First-principles data

Task: estimate the r2SCAN+rVV10 result for the band of the bend of SiH bonded to three Si (2 modes per cell) at the reacting site after the step SiH2Cl2(g) → SiHCl2* + H* (at the two atoms of one dimer (bare Si and bare Si)) on pristine Si(001)(2×1) (supercell cross-section 2.4 nm²) (remark: not checked against measurements; the product may have lower forms).
Answer: integrated IR absorption intensity per cell, polarised along the surface normal 0.6 km/mol

Q: What does GGA-PBEsol give for the band of the umbrella of CH3 bonded to C (mixed with the bend of CH bonded to two C and Ru; C-C stretch of CH bonded to two C and Ru; 2 modes per cell) at the reacting site before the step O-Ru(EtCp)* + N2H4 → O-Ru(NHNH2)* + EtCpH (earlier: Ru(EtCp)(dmpd) binds at O-H and loses dmpd as Hdmpd; dmpd = 2,4-dimethylpentadienyl) on α-cristobalite SiO2(101) with 4.9 single silanols per nm² (1.6 nm² cell) (remark: not checked against measurements; another conformer than in r2SCAN+rVV10)?
A: The integrated IR absorption intensity per cell, polarised along the surface normal is 1.1 km/mol.